DFT results

- CuRu2La4 (space group Cm, #8): r2SCAN meta-GGA calculated band-gap energy 0.00 eV
- Nb2MoAl (space group P4/mmm): r2SCAN meta-GGA C11 257 GPa, C12 147 GPa, C13 143 GPa, C33 257 GPa, C44 87.2 GPa, C66 92.2 GPa
- Ir3Ba2As4 (space group Fmmm, #69): r2SCAN meta-GGA density of states at the Fermi energy including spin-orbit interaction 0.71 per eV per atom
- Ga2CuLiS4 (space group I-4, #82): r2SCAN shifted to the HSE06 gap long-wavelength refractive index 2.35, electronic dielectric constant 5.53, index of refraction at 589 nm 2.48, birefringence in the long-wavelength limit 0.021, optical anisotropy Δn (589 nm) 0.028, Abbe's number 13